Na2Cu7S6 (P3m1)
functional: r2SCAN
E_form: -0.46 eV atom⁻¹

Br6 Cs2 Eu1 Na1 (No. 225)
functional: PBEsol
Hubbard-I promotion energy of an f electron into empty conduction states: 8.5 eV

aluminum selenide (No. 29)
functional: HSEsol
calculated smallest direct band-gap energy E_g,dir: 3.47 eV
crystal density: 3.64 g/cm3
E_compound − E_competing phases: 36 meV atom⁻¹
measured: Al2Se3 (defect wurtzite, P63mc): band gap = 3.1 eV (300 K), density = 3.91 g/cm³

Au2 Ba1 F8 (No. 97)
functional: HSE06
calculated band-gap energy: 4.53 eV

rock-salt barium selenide (No. 225)
functional: G0W0 with the Bethe-Salpeter equation (from r²SCAN)
lowest zero-momentum exciton energy E_X (G0W0/BSE): 3.56 eV
calculated exciton binding energy included in the optical gap: 0.24 eV

CsNaTe (P4/nmm)
functional: the RPA on the volume (on PBEsol's orbitals)
RPA equilibrium volume: 39.64 Å^3/atom

PrMg2Au4 (I4/mmm)
functional: r²SCAN+rVV10
remark: 4f moments left out
magnetic moment per atom: 0.00 μB per atom

Cu2 Ga2 S5 Zn1 (No. 20), spin-paired calculation
functional: r2SCAN
volume: 18.8 Å^3/atom

B1 Hf2 Lu2 S3 (No. 166), spin-paired calculation
functional: PBE
crystal density: 9.54 g/cm3
cohesive energy: 6.03 eV atom⁻¹
D(E_F): 0.33 per eV per atom

rubidium copper trifluoride (No. 140)
functional: r²SCAN+rVV10
magnetic moment per atom: 0.00 μB per atom

I10 La6 Ni1 (No. 2)
functional: r²SCAN+rVV10
volume: 41.2 Å^3/atom

F4 K1 Mo1 (No. 14)
functional: r²SCAN+U
remark: the magnetic order is undecided
maximum atomic magnetic moment μ_max: 1.70 Bohr magnetons
saturation magnetization: 0.37 T
energetic preference for ferromagnetism over the lowest-lying alternative ordering: 0.0 meV per magnetic atom